Formula; Case; Method; Remark; Result
the 180° domain wall on (010) in polar orthorhombic (Pca21) ZrO2; with the tetragonal pattern kept and the polar layers in register; r2SCAN; "not checked against measurements; the cell's two walls differ"; "EDW 296 mJ/m²; DW motion barrier for a uniform one-step displacement of the whole wall, O confined to its cation tetrahedron 18.9 mJ/m²"
the head-to-tail 90° domain wall on (101) in polar orthorhombic (Pca21) Zr0.75Hf0.25O2; a twin that exchanges a and c, by the operation (c,-b,a), cations ordered with one Hf in each 12-atom cell; r2SCAN; not checked against measurements; "EDW 576.4 mJ/m²; DW motion barrier for a uniform one-step displacement of the whole wall, O confined to its cation tetrahedron 60.1 mJ/m²; ΔP across the wall (O staying in its cation tetrahedron) 71.9 μC/cm2"
the head-to-tail 90° domain wall on (011) in polar orthorhombic (Pca21) HfO2; a twin that exchanges b and c, by the operation (-a,c,b); r2SCAN+rVV10; not checked against measurements; "EDW 638.1 mJ/m²; DW motion barrier for a uniform one-step displacement of the whole wall, O confined to its cation tetrahedron 140.9 mJ/m²; ΔP across the wall (O staying in its cation tetrahedron) 76.6 μC/cm2; dilatation normal to the domain wall 6 pm"
180° DW on (110) in o-Hf₀.₅Zr₀.₅O₂ (Pca21); with the tetragonal pattern kept and the polar layers in register, cations ordered in planes that alternate along c; HSE06 on r2SCAN+rVV10 geometries; "not checked against measurements; the cell's two walls differ"; "EDW 304.9 mJ/m²; DW motion barrier for a uniform one-step displacement of the whole wall, O confined to its cation tetrahedron 57.5 mJ/m²"
180° domain wall lying on (101̄0) in R3c LiTaO₃; the X wall; r2SCAN+rVV10; "not checked against measurements; the cell's two walls differ"; "EDW 93.7 mJ/m²; activation energy per unit area for moving the entire domain wall one step 14.7 mJ/m²"
the 180° domain wall on (11-20) in wurtzite BN; the armchair inversion boundary, at +4% biaxial strain across the polar axis; HSE06 on r2SCAN+rVV10 geometries; not checked against measurements; "EDW 774.8 mJ/m²; activation energy per unit area for moving the entire domain wall one step 963.2 mJ/m²"
(112̄0) 180° domain wall in wurtzite AlN; armchair IDB, ε11 = ε22 = -2% (3 = polar axis); PBEsol; not checked against measurements; "EDW 326.8 mJ/m²; activation energy per unit area for moving the entire domain wall one step 345.5 mJ/m²; polarisation change across the domain wall 287.4 μC/cm2"